Computed values

| crystal | symmetry | case | method | remark | result |
|---|---|---|---|---|---|
| (101) surface of α-cristobalite SiO$_{2}$ with a single-silanol density of 4.9 nm⁻² | - | etch step (*O)3SiF + PF5(g) → (*O)2SiF2 + *OPF4 (PF5 breaking the Si-O back bond), 1.63 nm² surface cell | r2SCAN+rVV10 | - | change in outward dipole moment per cell from the initial surface to the adsorbed products -0.14 e Å |
| elementary step SiH$_{3}$N(CH$_{3}$)$_{2}$* + * → N(CH$_{3}$)$_{2}$* + SiH$_{3}$* on Si-terminated TiSi$_{2}$(111) in the C54 phase | - | - | RPBE//rev-vdW-DF2 | not checked against measurements | reaction energy with each species adsorbed separately 0.02 eV |
| the aqueous cleavage of the Ga-Sb bond of Ga(OH)2(H2O)-SbH2 (a cluster model of GaSb) by HCl | - | 3 further explicit waters, etchant at 1 mol/L, its parts already together, a path on which the metal first binds the new group | ωB97M-V/C-PCM//B3LYP-D4 | this method missed its lab check; the metal has fewer neighbors than in many solids, so may react far more easily than its film; the metal may hold too few waters; ωB97M-V's barriers on metals are below measured ones | Δ‡G at 25 °C (greatest increase from the reactants or any preceding local minimum) 114.0 kJ mol⁻¹; lg(k/s⁻¹) per bond from Eyring theory at 25 °C and c(preassociated etchant) = 1 mol/L -7.2 |
| zinc-blende GaAs | F-43m | Cl on As's site, charge +2 | r2SCAN + T-matrix | not checked against measurements; the defect's scattering is probably a little low; a weak resonance can come from the cell's size; rough, as a distortion around the defect is nearly unstable | frequency of resonant phonon scattering 1.6 THz |
| AlMe2Cl adsorbed on Ir(111), with a quarter layer of O in fcc hollows (2×2) | - | associative (non-dissociative) adsorption at 0.98 nm⁻² | vdW-DF2 | at best metastable, as a reacted form is lower in r2SCAN+rVV10 | shortest Al(adsorbate)-O(surface) bond length 1.88 angstrom |
| Mo(cyclo[C(CHCH3)CHCHCHCHCH])(PhEt) adsorbed on Mo(110) precovered with 4.6 CN per nm² | - | 1.75 nm² cell, PhEt: ethylbenzene | rev-vdW-DF2 | this method missed its lab check on clean surfaces; it binds differently on the clean surface | change in adsorbate binding energy from the clean surface (positive = weakened, negative = strengthened) 3.23 eV |
| amorphous phase of In-Ga-Zn-O with 1:1:4 cation stoichiometry | - | O atom (neighbours Zn at 1.90 Å (which has 4 O), Zn at 1.91 Å (4 O), Zn at 1.92 Å (4 O); 3.19 Å from the defect) at an O vacancy holding one H (charge +1; as H on metal; the missing O was bonded to 1 Ga and 2 Zn; nearest metals Ga at 1.7 Å, Zn at 1.9 Å, Zn at 2.9 Å, Ga at 3.4 Å and Zn at 3.4 Å) | r2SCAN | such values missed their lab check; a learned potential made the glass | nuclear quadrupole coupling constant C_Q of ¹⁷O 4.17 MHz; asymmetry parameter η of the electric field gradient tensor 0.59 |
| amorphous Al2O3 with 7.2 OH per nm² | - | MoO2Cl2 adsorbed on a full inhibitor layer of benzotriazole (bound by benzotriazole + OH* → C6H4N3* + H2O; 3.6 per nm²), 1.11 nm² cell | transition-state theory on optB88-vdW//r2SCAN+rVV10 | not checked against measurements; one patch of a glass that a learned potential made; the slab has a lower form; with estimated vibrations | log10(k$_{des}$/s⁻¹) for molecular desorption at 250 °C 12.0; log10(k$_{des}$/s⁻¹) for molecular desorption at 400 °C 13.0 |